formula, symmetry, system, theory, local spin population from Voronoi analysis [electrons]
monoclinic HfO2, P21/c, "Nb on Hf's site, charge 0, spin 1/2, about C1 symmetry, nucleus: Hf with 7 O at 2.03 to 2.26 Å, 3.28 Å from the atom with the most spin", DFT-HSE06, 0.000
4H-SiC, P63mc, "Si on C's site next to vanadium (V, which isn't a vacancy) on Si's site, 4H polytype, charge -1, spin 1, on the quasi-cubic site of C and the quasi-cubic site of Si, about C3v symmetry, nucleus: V with 4 C at 2.00 to 2.42 Å and 4 Si at 2.28 to 2.65 Å, part of the defect and with the most spin", PBEsol on HSE06 geometries, 1.438